{"compound": "Ir", "space_group": "Fm-3m", "system": "cleavage through a sheet of Au on Ir sites in the (111) plane, 3.91 Au per nm² or 1 per 4 primitive cells of the plane, neutral cell, cut between atomic planes 2.22 Å apart", "method": "RPBE on rescaled r²SCAN geometries", "remark": "not checked against measurements", "change in the rigid work of separation per Au atom (from the pure crystal's) [eV]": -1.10, "peak traction (in rigid separation, estimated at r2SCAN's peak opening) [GPa]": 31.2, "relative change in the peak traction (from the pure crystal's, estimated at r2SCAN's peak opening) [%]": -16.3}